1. AuSe3SrY (P21/m, No. 11): optB88-vdW hole mass (harmonic mean over directions) 0.384 m_e
2. ordered Mg2TiSi0.5Ge0.5N4 (Pm, No. 6): DFT-PBEsol hole mass (harmonic mean over directions) 1.548 m_e, energy of mixing from Mg2TiSiN4 and Mg2TiGeN4 in the Pmn21 structure 1.962 meV/atom
3. ordered Cd0.75Hg0.25Se0.25S0.75 (Amm2, No. 38): PBEsol+D3 (remark: doubtful: the gap is so narrow that the bands may be inverted) hole mass (harmonic mean over directions) 0.107 m_e
4. GeI2La2 (P-3m1, No. 164), 2D form, layer count 3: rVV10 (remark: doubtful) hole mass (harmonic mean over directions) 0.320 m_e
5. Sb2STe2 (Pm), sheet, 1 layer: r2SCAN+D3(BJ) hole mass (harmonic mean over directions) 0.507 m_e
6. Cd2K2O4Sr (C2/m, No. 12): OFR2 (remark: doubtful) hole mass (harmonic mean over directions) 1.689 m_e
7. BiO4Y (P2/c, No. 13): DFT (r2SCAN) (remark: doubtful) hole mass (harmonic mean over directions) 2.467 m_e
8. BaCoTe2O8 (C2/m): DFT (r2SCAN) (remark: doubtful) hole mass (harmonic mean over directions) 3.034 m_e
9. ordered Mg0.75Zn0.25Se0.25S0.5Te0.25 (Pmm2, No. 25): DFT (r2SCAN) hole mass (harmonic mean over directions) 0.641 m_e, energy of mixing from Mg3ZnSe3Te and Mg3ZnS3Te in the Pmm2 structure 9.670 meV/atom
10. Sr3SSe2 (P-3m1): r2SCAN+D3(BJ)-ATM hole mass (harmonic mean over directions) 0.528 m_e
11. Br2SeSr2 (R-3m, No. 166): DFT (r2SCAN) hole mass (harmonic mean over directions) 1.017 m_e
12. BeHg3S4 (P-43m, No. 215): WC hole mass (harmonic mean over directions) 0.872 m_e
13. Br6NaRb2Rh (P-3m1, No. 164): DFT (r2SCAN) hole mass (harmonic mean over directions) 3.347 m_e
14. SSeTlY (P63mc, No. 186): TM hole mass (harmonic mean over directions) 0.344 m_e
15. AuK5O2Te (P4/mmm, No. 123): OFR2 hole mass (harmonic mean over directions) 1.966 m_e
16. B5N4P (I-4, No. 82): DFT (r2SCAN) hole mass (harmonic mean over directions) 0.543 m_e